Simulation summary

compound, case, theory, remark, result
clean (0001) surface of cobalt, "reaction Ru(EtCp)2 → Ru(EtCp)* + EtCp* (Ru(EtCp)2 = bis(ethylcyclopentadienyl)ruthenium) at a full inhibitor layer of butylphosphonic acid (bound by BuPO3H2 → PC4H10O3* + ½ H2; 5.4 per nm²), less one molecule per cell,, cell footprint 1.47 nm², gas pressure set to 10 Pa", transition-state theory on optB88-vdW//r2SCAN+rVV10, "not checked against measurements; a surface atom is drawn up, over an unknown barrier; from a constrained structure, not a true saddle; with estimated vibrations", log10(k/s⁻¹) from the adsorbed state at 250 °C -37.7
bare TiN(100), "reaction Mo(CO)6 → Mo(CO)5* + CO* at a full inhibitor layer of butanal (bound by butanal → C4H7O* + ½ H2; 5.6 per nm²), 1.78 nm² cell", rev-vdW-DF2//r2SCAN+rVV10, not checked against measurements, ΔE_rxn (separated reactants → adsorbed products) 1.76 eV
(110) face of silicon in which every outermost atom carries one hydrogen atom, "Si3H8 adsorbed, slab cell with a surface area of 1.25 nm²", transition-state theory on HSE06-D3(BJ)//r2SCAN+rVV10, not checked against measurements, log10 of the rate coefficient for molecular desorption in s⁻¹ at 150 °C 11.6; log10 of the rate coefficient for molecular desorption in s⁻¹ at 250 °C 12.5; log10 of the rate coefficient for molecular desorption in s⁻¹ at 350 °C 13.1
bare Ru(0001), "reaction Ru(acac)3 → Ru(acac)2* + acac* (Ru(acac)3 = tris(acetylacetonato)ruthenium) at a full inhibitor layer of aniline (bound by aniline → C6H6N* + ½ H2; 1.9 per nm²), 1.57 nm² cell", optB88-vdW//r2SCAN+rVV10, not checked against measurements; its electronic state is in doubt, ΔE_rxn (separated reactants → adsorbed products) -0.26 eV
clean (110) surface of tungsten, "tetrakis(dimethylamido)hafnium adsorbed on a full inhibitor layer of (dimethylamino)dimethyl(3,3,3-trifluoropropyl)silane (bound by SiMe2(C2H4CF3)(NMe2) → SiC6H13NF3* + CH3*; 1.3 per nm²), cell footprint 1.48 nm², gas pressure set to 10 Pa", transition-state theory on optB88-vdW//r2SCAN+rVV10, "not checked against measurements; the inhibitors move aside, over an unknown barrier; with estimated vibrations", "log10 of the fractional coverage of physisorbed or chemisorbed intact molecules in equilibrium with the gas at 250 °C, not counting reactions -2.8"
amorphous HfO2 with 6.7 OH per nm², "reaction [C2H2N3]* + HfCp(NMe2)3 → NMe2* + [C2H2N3]Hf(C5H5)(NMe2)2* (HfCp(NMe2)3 = (cyclopentadienyl)tris(dimethylamido)hafnium) at a full inhibitor layer of 1,2,4-triazole (bound by triazole + OH* → C2H2N3* + H2O; 4.2 per nm²), less one molecule per cell,, 1.19 nm² cell", ωB97M-V//r2SCAN+rVV10, not checked against measurements; an unconfirmed saddle; one patch of a glass that a learned potential made, transition-state energy referenced to the reactants at infinite separation 0.29 eV; activation barrier from the adsorbed state 1.38 eV
bare Cu(111), "reaction [C6H6N]* + HfCp2Me2 → Me* + [C6H6N]Hf(C5H5)2Me (HfCp2Me2 = bis(cyclopentadienyl)dimethylhafnium) at a full inhibitor layer of aniline (bound by aniline → C6H6N* + ½ H2; 5.4 per nm²), 1.48 nm² cell", rev-vdW-DF2//r2SCAN+rVV10, "not checked against measurements; a surface atom is drawn up, over an unknown barrier", "ΔE_rxn (separated reactants → adsorbed products) -0.01 eV; ΔE, separated reactants → separated products 1.33 eV"
"model native oxide of W (amorphous WO3, 4.1 OH per nm²) bearing O-MoOCl3* from O-H* + MoOCl4 → O-MoOCl3* + HCl", "reaction MoOCl3* + H2 → MoHOCl2* + HCl, cell footprint 1.46 nm², gas pressure set to 10 Pa", transition-state theory on rev-vdW-DF2//r2SCAN+rVV10, not checked against measurements; one patch of a glass that a learned potential made; the precursor's own reaction is doubtful; the reference surface relaxed to a lower form, "Arrhenius activation energy of the surface reaction starting from the adsorbed state at 250 °C 1.33 eV; log10(k/s⁻¹) from the adsorbed state at 250 °C -2.6; log10 k_r (reverse reaction, k_r in s⁻¹) at 250 °C 7.5; E_A (Arrhenius) for volatile product desorption at 250 °C 0.21 eV; common logarithm of k_des in s⁻¹ for the volatile product at 250 °C 12.4; log10 of the reactive sticking probability at 250 °C -15.4"
bare Pt(111), "reaction Ru(cymene)(chd) → C16H21Ru* + H* (by C-H scission; Ru(cymene)(chd) = (1,3-cyclohexadiene)(p-cymene)ruthenium), 1.07 nm² cell", r2SCAN+rVV10, this method missed its lab check on barriers; a higher saddle may lie on the way; crowded by its periodic images; its electronic state is in doubt; the adsorbed molecule has a nearly broken bond, activation barrier from the adsorbed state 0.99 eV
amorphous Al2O3 with 7.2 OH per 100 Å² of surface, "reaction C5H7O2* + H2O → Hacac + OH* at a full inhibitor layer of acetylacetone (enol) (bound by Hacac + OH* → C5H7O2* + H2O; 3.6 per nm²), slab cell with a surface area of 1.11 nm²", optB88-vdW//r2SCAN+rVV10, r2SCAN+rVV10 missed its lab check on layers' densities and losses; one patch of a glass that a learned potential made; the slab has a lower form, "ΔE, separated reactants → separated products 0.41 eV"
clean (110) surface of molybdenum, "Si(NCO)4 adsorbed on a full inhibitor layer of butanethiol (bound by BuSH → C4H9S* + ½ H2; 5.9 per nm²), less one molecule per cell,, cell footprint 1.54 nm², gas pressure set to 10 Pa", transition-state theory on optB88-vdW//r2SCAN+rVV10, not checked against measurements; with estimated vibrations, "log10 of the fractional coverage of physisorbed or chemisorbed intact molecules in equilibrium with the gas at 250 °C, not counting reactions -7.7"
"amorphous MoO3 with 4.1 OH per nm² (a model of molybdenum's native oxide), carrying the product of O-H* + MoO2(acac)2 → O-MoO2(acac)* + Hacac", "H2 adsorbed, slab cell with a surface area of 1.46 nm²", ωB97M-V//r2SCAN+rVV10, not checked against measurements; one patch of a glass that a learned potential made; the precursor's own reaction is doubtful, "adsorption energy for molecular (undissociated) adsorption, negative if favorable -0.10 eV"
amorphous SiO2 with 4.1 OH per 100 Å² of surface, "reaction O-[C3H9Si]* + Co(iPr-amd)2 → O-Co(iPr-amd)* + [C3H9Si]iPr-amd (Co(iPr-amd)2 = bis(N,N'-diisopropylacetamidinato)cobalt) at a full inhibitor layer of (dimethylamino)trimethylsilane (bound by SiMe3(NMe2) + H* → SiC3H9* + C2H7N; 2.8 per nm²), less one molecule per cell,, slab cell with a surface area of 1.45 nm²", r2SCAN+rVV10, not checked against measurements; a higher saddle may lie on the way; an unconfirmed saddle; one patch of a glass that a learned potential made; the slab has a lower form, transition-state energy referenced to the reactants at infinite separation 2.48 eV; activation barrier from the adsorbed state 3.30 eV
Si0.5Ge0.5(100)(2×1) at 1 ML Cl coverage (one Cl on each dimer atom), "reaction Si3H8 → SiH(SiH3)2* + H*, cell footprint 1.22 nm², gas pressure set to 10 Pa", transition-state theory on r2SCAN+rVV10, this method missed its lab check on sticking probabilities; one random arrangement of the alloy; with estimated vibrations, "log₁₀ of the Arrhenius prefactor for the surface reaction starting from the adsorbed state, in s⁻¹, at 250 °C 10.8; log10(k/s⁻¹) from the adsorbed state at 250 °C -5.0"
"hydroxylated monoclinic ZrO2(-111), with 4.5 bridging OH per nm², carrying the product of Ru(chd)(CO)3 → Ru(chd)(CO)2* + CO", "reaction Ru(chd)(CO)2* + H2 → RuH(CO)2(chd·H)*, cell footprint 1.33 nm², gas pressure set to 10 Pa", transition-state theory on rev-vdW-DF2//r2SCAN+rVV10, not checked against measurements; other bonds change too; the adsorbed and transition states count from slightly different forms of the surface; the reference surface relaxed to a lower form; the saddle may be that of another motion; with estimated vibrations, log10(k/s⁻¹) from the adsorbed state at 250 °C 4.6